Computed values

| crystal | symmetry | case | functional | remark | result | experiment |
|---|---|---|---|---|---|---|
| Heusler NbCo$_2$Al | - | Ag-on-Nb substitution, 1 of 8 replaced | r2SCAN | - | density of states within about 0.4 eV of the Fermi level 0.407 states/eV per atom; spin polarisation near the Fermi level 30.94 %; net spin moment of the cell 13.86 μB; largest spin moment on one atom 1.116 μB | - |
| RbGeO$_6$I | No. 149 | - | r2SCAN+D3(BJ) | - | computed smallest direct gap 3.650 eV | - |
| Mg$_2$LaPt$_2$ | No. 139 | (100)-oriented surface, t$_{film}$ = 10.2 Å | r2SCAN | - | mean distance to the nearest neighbour 2.735 Å; distance between the film's outermost nuclei 8.479 Å; shortest distance between two atoms 2.587 Å | - |
| copper(II) tantalate (CuTa$_2$O$_6$) | No. 44 | Co-on-Cu substitution, 1 of 4 replaced | PBE0 | doubtful | computed widest gap near the Fermi level 3.441 eV | undoped CuTa2O6 (phase not stated): band gap 2.4 eV |